First-principles data

Li3AlSiO5 (Pna21) by r2SCAN -> vibrational free energy (50 K) 90 meV/atom, vibrational free energy (100 K) 89 meV/atom, vibrational free energy (200 K) 85 meV/atom, vibrational free energy (298 K) 75 meV/atom, vibrational free energy (600 K) 12 meV/atom, vibrational free energy (1000 K) -123 meV/atom
Ag2GeO3 (Cmc21, No. 36) by r2SCAN -> elastic constant (C11) 102 GPa, elastic constant (C12) 66.9 GPa, elastic constant (C13) 50.0 GPa, elastic constant (C22) 143 GPa, elastic constant (C23) 69.8 GPa, elastic constant (C33) 104 GPa